First-principles data

Calculations on a rhombohedral cadmium cyanamide (01-12)/cubic strontium sulfide (100) heterostructure with r2SCAN+rVV10 with HSE06 band edges yield a valence band offset Ev(CdCN2) − Ev(SrS) of -0.31 eV and a conduction band offset Ec(CdCN2) − Ec(SrS) of -0.13 eV. With r2SCAN+rVV10 with HSE06 band edges, we obtain for a monoclinic V2Se9(110)/cubic zinc sulfide (110) heterostructure a valence band offset Ev(V2Se9) − Ev(ZnS) of 0.71 eV and a conduction band offset Ec(V2Se9) − Ec(ZnS) of -1.16 eV. Calculations on a tetragonal silver gallium selenide (101)/trigonal barium zincate (01-12) heterostructure with r2SCAN+rVV10 with HSE06 band edges yield a valence band offset Ev(AgGaSe2) − Ev(BaZnO2) of 1.61 eV and a conduction band offset Ec(AgGaSe2) − Ec(BaZnO2) of -0.98 eV. With r2SCAN+rVV10 with HSE06 band edges, we obtain for a cubic aluminum antimonide (110)/tetragonal zirconia(100) heterostructure a valence band offset Ev(AlSb) − Ev(ZrO2) of 4.41 eV and a conduction band offset Ec(AlSb) − Ec(ZrO2) of 0.28 eV.